When BiCl6MnRb [P-31c] is calculated with r²SCAN+U+rVV10, the saturation magnetization is 0.21 T.

When La3AcZr4O14 [R-3m] is calculated with r²SCAN, the average Bader volume of La is 18.4 Å3, the average Bader volume of Ac is 20.7 Å3, the average Bader volume of Zr is 10.2 Å3 and the average Bader volume of O is 14.6 Å3.

When Ag2F8Nb [C2/m] is calculated with r²SCAN+rVV10, the formation energy is -2.4 eV/atom.

When α-AlLi5O4 is calculated with r²SCAN, the slope of Eg versus pressure is 63.5 meV/GPa, the computed slope of Eg versus the natural logarithm of volume is -5.63 eV, the computed aV (lowest direct gap) is -5.75 eV and the incompressibility K is 88.7 GPa.

When spinel MnO2 is calculated with r²SCAN+U shifted to the HSE06 gap, the direct absorption onset at α = 10 μm⁻¹ is 3.58 eV, the direct optical absorption coefficient α at λ = 589 nm is 0.00 per μm and the ideal solar cell efficiency η (thickness L = 0.5 μm, direct absorption) is 2.0 %.

We ran r²SCAN+U+rVV10 on Br9Cr2Cs3K [P-3m1] and found that its magnitude of e²qQ/h at the Cr site is 20.1 MHz and its highest Cr NQR frequency is 10.1 MHz.

We ran r²SCAN on Ti2AuC [P63/mmc] and found that its distance between the nearest titanium and carbon atoms is 2.12 Å and its distance between the nearest titanium and gold atoms is 2.86 Å.

When PbSn2Se3 [P-3m1] is calculated with r²SCAN+rVV10, the distance between the nearest tin and selenium atoms is 2.99 Å and the distance between the nearest lead and selenium atoms is 3.06 Å.

When B2CeClO4 [P-1] is calculated with r²SCAN+U, the stiffness coefficient c24 is -13.4 GPa, the stiffness coefficient c25 is -1.8 GPa, the stiffness coefficient c26 is -3.6 GPa, the stiffness coefficient c34 is 3.5 GPa, the stiffness coefficient c35 is -0.3 GPa and the stiffness coefficient c36 is 10.9 GPa.

When La4Ni3Si [Pmm2] is calculated with r²SCAN, the g(EF) is 0.82 per eV per atom.

We ran r²SCAN+U on CoF6Ru [R-3] and found that its energy above the ground-state hull is 0.0 meV per atom and its calculated density is 4.56 g/cc.

When AgAuLa2Si2 [P-6m2] is calculated with r²SCAN, the ρ × λ (worst axis) is 179 ×10⁻¹⁶ Ω m².

We ran r²SCAN on CN3Ti4 [P2/c] and found that its average Bader volume of Ti is 7.7 Å3, its average Bader volume of C is 12.0 Å3 and its average Bader volume of N is 11.5 Å3.

We ran r²SCAN on Pd4PtTi2 [C2/m] and found that its ρ × λ (worst axis) is 23.5 ×10⁻¹⁶ Ω m².

We ran r²SCAN on LiN6Nb3Pu2 [C2/m] and found that its distance between the nearest niobium and nitrogen atoms is 2.01 Å, its distance between the nearest plutonium and nitrogen atoms is 2.30 Å and its distance between the nearest lithium and nitrogen atoms is 2.32 Å.

When InMg5Sn3 [P6_3/mcm] is calculated with r²SCAN, the average Bader volume of Mg is 7.8 Å3, the average Bader volume of In is 30.7 Å3 and the average Bader volume of Sn is 46.5 Å3.